PBE+D3(BJ) gives the V_S^0 defect (next to 3 Ta) in MoS2Se2Ta [P3m1, No. 156] (supercell size: 24 atoms, reference: pure elements) a defect formation enthalpy ΔHf of 3.40 eV. RPBE+D3 gives an atomically thin sheet of ordered InSe0.5S0.5 [R3m, No. 160] (thickness of 4 layers) (remark: doubtful) a valence band maximum below the vacuum level of 5.23 eV. DFT (PBEsol) predicts that a (10-10)-oriented surface of InN3Sc2 [P-3m1, No. 164] (thickness t = 11.1 Å) has an electron affinity (EA) of 3.41 eV. DFT (LDA) predicts that Al2As5Ga2In [R3m, No. 160] (remark: doubtful: it includes the strain energy of another functional's geometry) has a heat of formation of -0.35 eV per atom. DFT (PBE) gives a (1 0 0)-oriented surface of N2TaW [Imm2, No. 44] (thickness t = 4.4 Å) a surface energy σ of 2.54 J m⁻². rev-vdW-DF2 gives a (1 0 0)-oriented surface of AsNb [I4_1md, No. 109] (thickness t = 5.2 Å) a work function of 4.78 eV. DFT (LDA) predicts that Hg2S4SeZn3 [Imm2, No. 44] has a bulk modulus of 75 GPa. MACE-MPA-0 (machine-learned potential) predicts that a neutral Ti vacancy in TiSiC2 [P63mc] (32-atom cell, from the pure elements) has a defect formation enthalpy ΔHf of 5.50 eV. DFT (PBE) predicts that O substituting for N (site 1 of 6) in InGa5N6 [Cm] (1 in 18) has a lattice parameter along the a axis of 12.16 Å, a unit-cell edge length b of 3.273 Å, a c-axis length of 7.843 Å, an average distance from the dopant site to its 4 nearest neighbors of 2.100 Å and a volume change per atom of 0.837 %. DFT (LDA) gives CdMg6O8Zn [P2/m, No. 10] a heat of formation of -2.45 eV per atom. MACE-MPA-0 (machine-learned potential) predicts that the As_Se defect in Pb3S2Se [P-3m1, No. 164] (substitution level 1/4) has a ΔE_sub of 1.50 eV. PBE+D3 gives a neutral Al vacancy (site 1 of 3) in InAl3O6 [R3] (40-atom cell, from the pure elements) (remark: doubtful: it includes the strain energy of another functional's geometry) a defect formation enthalpy ΔHf of 11.69 eV.